DFT results

C3 Ge3 Si4 Sn2 (space group P3m1), (0001) biaxial strain, ε∥ = +3.6%, ε⊥ = 0 by rev-vdW-DF2 => average nearest-neighbor distance ⟨dNN⟩ 2.193 Å, maximum first-shell Ge–neighbour separation r_max 2.463 Å
As2 Ge2 Te5 (space group P-3m1) by GW (G₀W₀@PBE) => computed VBM–CBM gap 0.38 eV
Cu1 Ga1 O1 Se1 (space group R3m), at 3 GPa by DFT-PBEsol => relative volume change -3.098 %
Cd4 S1 Se1 Te2 (space group P3m1), P3m1 atomic arrangement with 30% mixed pairs by DFT (LDA) (remark: doubtful: it includes the strain energy of another functional's geometry) => E_rel (reference: P3m1 ordering, 20% unlike pairs) 1.346 meV atom⁻¹
Cu2InGaO4 (space group P-3m1) by DFT-PBE => lowest zone-center optical phonon frequency (negative if imaginary) 47.36 1/cm
O6 Pb1 Sn1 Ti2 (space group P4/mmm), at 6 GPa by hybrid DFT (HSE06) => computed VBM–CBM gap 2.19 eV
Ba1 Pd1 S2 (space group Imma) by SevenNet-0 (machine-learned potential) => arithmetic mean of the Voigt and Reuss shear moduli 18.08 GPa, Young's modulus E in the Hill approximation 49.03 GPa, Poisson's ratio νH in the Hill approximation 0.356, polycrystalline longitudinal sound velocity 3.827 km/s, transverse acoustic velocity vT in polycrystalline form 1.812 km/s, ΘD (elastic) 212.8 K
Ag4 As2 Ca1 (space group R-3m) by MACE-MPA-0 (machine-learned potential) => lowest zone-center optical phonon frequency (negative if imaginary) 57.41 1/cm